Computed values

When the (0001) surface of α-quartz SiO2 (P3221) (9.1 Å film) is calculated with DFT-PBEsol, the surface energy is 2.40 J/m². In the lab, SiO2 (quartz, P3121) shows a mean surface energy of 0.78 J/m² (powder).